Simulation summary

Formula	Space group	System	Functional	Remark	Result
corundum-type In₂O₃	R3̄c, No. 167	neutral H interstitial, 40-site supercell, μ_O at the O-rich limit	revPBE+D3(BJ)	doubtful: it includes the strain energy of another functional's geometry	formation energy 0.7 eV
ordered NaBr₀.₅Cl₀.₅	P4/mmm, No. 123	-	HSE06@PBE	-	calculated E_g 5.6 eV
Bi₂O₂S(100) surface	I4/mmm, No. 139	5.7-Å-thick slab	PBE	doubtful: it includes the strain energy of another functional's geometry	γ_surf 0.7 J m-2
ordered Mg₀.₅Zn₀.₅Se	P4/mmm, No. 123	-	PBE	doubtful	electronic DOS in a window of about ±0.2 eV centered on the Fermi energy 0.139 states/eV per atom